First-principles data

When trigonal YPd₂AgGa₂ [P-3m1] is calculated with r2SCAN, the Ga 4s electron count per atom (filled states) is 1.2, the DOS-weighted average of E − EF over occupied Ga 4s states is -6.76 eV, the Ga 4p electron count per atom (filled states) is 2.3 and the DOS-weighted average of E − EF over occupied Ga 4p states is -3.05 eV. When LaAg10Zn2 [Fmmm] is calculated with r2SCAN, the Zn 3d electron count per atom (filled states) is 10 and the DOS-weighted average of E − EF over occupied Zn 3d states is -7.64 eV. When tetragonal SrPt₄In₆ [I-42m] is calculated with r2SCAN, the Pt 5d electron count per atom (filled states) is 9.0, the DOS-weighted average of E − EF over occupied Pt 5d states is -3.30 eV, the In 5s electron count per atom (filled states) is 1.2, the DOS-weighted average of E − EF over occupied In 5s states is -5.47 eV, the In 5p electron count per atom (filled states) is 2.0 and the DOS-weighted average of E − EF over occupied In 5p states is -3.05 eV. We ran r2SCAN+rVV10 on monoclinic Ba₃Sr₂CaS₆ [C2/m] and found that its Ba 5p electron count per atom (filled states) is 6.0, its barycentre of the filled part of the Ba 5p band referenced to the valence band edge Ev is -11.60 eV, its S 3p electron count per atom (filled states) is 5.5 and its barycentre of the filled part of the S 3p band referenced to the valence band edge Ev is -0.98 eV. When ScAuZn [Immm] is calculated with r2SCAN, the Sc 3d electron count per atom (filled states) is 2.0, the DOS-weighted average of E − EF over occupied Sc 3d states is -2.06 eV, the Au 5d electron count per atom (filled states) is 9.6, the DOS-weighted average of E − EF over occupied Au 5d states is -5.04 eV, the Zn 3d electron count per atom (filled states) is 10 and the DOS-weighted average of E − EF over occupied Zn 3d states is -7.41 eV. When tetragonal CuAgIn₄ [I4/mcm] is calculated with r2SCAN, the In 5p electron count per atom (filled states) is 2.0 and the DOS-weighted average of E − EF over occupied In 5p states is -3.50 eV. When tetragonal C₂H₃InO₅ [I-42d] is calculated with r2SCAN+rVV10, the In 5s electron count per atom (filled states) is 0.6, the barycentre of the filled part of the In 5s band referenced to the valence band edge Ev is -5.50 eV, the In 5p electron count per atom (filled states) is 0.8, the barycentre of the filled part of the In 5p band referenced to the valence band edge Ev is -4.17 eV, the H 1s electron count per atom (filled states) is 0.6 and the barycentre of the filled part of the H 1s band referenced to the valence band edge Ev is -5.33 eV. When trigonal ZrTi₃Sb₂P₂ [P3m1] is calculated with r2SCAN, the Sb 5p electron count per atom (filled states) is 3.7, the DOS-weighted average of E − EF over occupied Sb 5p states is -2.98 eV, the P 3p electron count per atom (filled states) is 3.8 and the DOS-weighted average of E − EF over occupied P 3p states is -4.03 eV. When monoclinic Sr₂Ga [C2/m] is calculated with r2SCAN, the Ga 4s electron count per atom (filled states) is 1.6, the DOS-weighted average of E − EF over occupied Ga 4s states is -5.75 eV, the Ga 4p electron count per atom (filled states) is 3.2 and the DOS-weighted average of E − EF over occupied Ga 4p states is -1.17 eV. When hexagonal Y₃Mg₃Rh₂Pt [P-62m] is calculated with r2SCAN, the Y 4d electron count per atom (filled states) is 2.1, the DOS-weighted average of E − EF over occupied Y 4d states is -2.26 eV, the Rh 4d electron count per atom (filled states) is 8.6, the DOS-weighted average of E − EF over occupied Rh 4d states is -2.31 eV, the Pt 5d electron count per atom (filled states) is 9.3 and the DOS-weighted average of E − EF over occupied Pt 5d states is -3.66 eV. When monoclinic Sr₃CoNbO₇ [Cm] is calculated with r2SCAN+U, the Co 3d electron count per atom (filled states) is 6.8, the barycentre of the filled part of the Co 3d band referenced to the valence band edge Ev is -4.72 eV, the Nb 4d electron count per atom (filled states) is 2.6, the barycentre of the filled part of the Nb 4d band referenced to the valence band edge Ev is -5.27 eV, the O 2p electron count per atom (filled states) is 5.1 and the barycentre of the filled part of the O 2p band referenced to the valence band edge Ev is -2.98 eV. When rhombohedral WMoO₆ [R3m] is calculated with r2SCAN, the W 5d electron count per atom (filled states) is 3.0, the barycentre of the filled part of the W 5d band referenced to the valence band edge Ev is -4.31 eV, the Mo 4d electron count per atom (filled states) is 3.3, the barycentre of the filled part of the Mo 4d band referenced to the valence band edge Ev is -4.52 eV, the O 2p electron count per atom (filled states) is 4.7 and the barycentre of the filled part of the O 2p band referenced to the valence band edge Ev is -2.72 eV. We ran r2SCAN on tetragonal SrCa₂LaCo [P4/mmm] and found that its La 5d electron count per atom (filled states) is 2.8, its DOS-weighted average of E − EF over occupied La 5d states is -1.27 eV, its La 4f electron count per atom (filled states) is 0.2, its DOS-weighted average of E − EF over occupied La 4f states is -0.89 eV, its Co 3d electron count per atom (filled states) is 8.1 and its DOS-weighted average of E − EF over occupied Co 3d states is -1.55 eV. We ran r2SCAN+rVV10 on monoclinic C₅H₈O₅Zn [P2₁/c] and found that its O 2p electron count per atom (filled states) is 4.8 and its barycentre of the filled part of the O 2p band referenced to the valence band edge Ev is -3.53 eV. When rhombohedral CrRh₄Ge₂ [R-3m] is calculated with r2SCAN, the Cr 3d electron count per atom (filled states) is 4.9, the DOS-weighted average of E − EF over occupied Cr 3d states is -2.46 eV, the Rh 4d electron count per atom (filled states) is 8.4, the DOS-weighted average of E − EF over occupied Rh 4d states is -3.00 eV, the Ge 4s electron count per atom (filled states) is 1.4 and the DOS-weighted average of E − EF over occupied Ge 4s states is -9.72 eV. When hexagonal Y₁₀Bi₃Sb₃ [P-62m] is calculated with r2SCAN+rVV10, the Sb 5s electron count per atom (filled states) is 1.5, the DOS-weighted average of E − EF over occupied Sb 5s states is -9.98 eV, the Sb 5p electron count per atom (filled states) is 3.7 and the DOS-weighted average of E − EF over occupied Sb 5p states is -3.28 eV.